DFT results

With SevenNet-l3i5 (machine-learned potential), we obtain for LaAg2GeSi (I4mm) an elastic tensor component C44 of 32.86 GPa, a ν (Hill average) of 0.338, a longitudinal acoustic velocity (polycrystalline average) of 4.093 km s⁻¹, a speed of sound (shear waves, polycrystal) of 2.026 km s⁻¹ and a θ_D from the mean sound velocity of 246.5 K.